First-principles data

Crystal	Case	Theory	Remark	Minimum segregation energy over all sites, relative to a substitutional site in bulk Al3Sc (negative if bound) [eV]
Al substituting for Sc at the coincidence interface of Al3Sc(111) with N-terminated wurtzite AlN(000-1)	antisite areal density 1/1.16 nm⁻², 4:13 coincidence-site supercell, twisted by 13.9°, with 3.2% and 3.2% strain on AlN	RPBE	not checked against measurements; an idealized interface, with no sites tried inside the AlN	-1.43
Cu replacing Sc at the coincidence-site interface joining the (111) face of Al3Sc to the Si-terminated (111) face of 3C-SiC	solute coverage 1 atom per 1.16 nm², 4:13 coincidence cell, 13.9° rotation, SiC strained 4.1% and 4.1%	DFT-PBEsol	not checked against measurements; an idealized interface, with no sites tried inside the SiC	-1.44
Mn substituting for Al at the coincidence interface of Al3Sc(111) with N-terminated WC-type TaN(0001)	solute coverage 1 atom per 0.87 nm², 1:4 coincidence cell, 0° rotation, TaN strained -1.6% and -1.6%	DFT (r2SCAN)	not checked against measurements; an idealized interface, with no sites tried inside the TaN	-0.16